Simulation summary

[DFT (r2SCAN)] perovskite GaLuO3 (Pnma, no. 62): density = 9.12 g/cm³, energy above competing phases = 35 meV/atom, cohesive energy = 6.11 eV/atom; vs measured: GaLuO3 (phase not stated): density = 8.8 g/cm³
[DFT (PBE)] WTiMgB6 (R3m, no. 160): net moment = 0.00 μB/atom
[hybrid DFT (HSE06)] La3CN (C2/m, no. 12): density = 6.22 g/cm³, energy above competing phases = 69 meV/atom
[r²SCAN+U+rVV10] KF (Fm-3m): density = 2.62 g/cm³; vs measured: density = 2.5257 g/cm³ (cubic, single crystal, 298 K)
[DFT (r2SCAN)] Mo5Ge3 (I4/mcm, no. 140): volume = 15.0 Å³/atom
[r²SCANh] Lu3CsO5 (Pnma, no. 62): calculated band gap = 4.97 eV
[hybrid DFT (HSE06)] Zn2CuCsSe3 (P4_2/mmc, no. 131): calculated least direct gap = 1.25 eV, density = 5.30 g/cm³, energy above competing phases = 53 meV/atom
[DFT (PBE)] PbO (P4/nmm, no. 129): density = 8.02 g/cm³, energy above competing phases = -181 meV/atom, cohesive energy = 4.13 eV/atom; vs measured: density = 9.35 g/cm³ (red, tetragonal (litharge), 303 K, X-ray), cohesive energy = 3.4214 eV per atom (red, 0 K)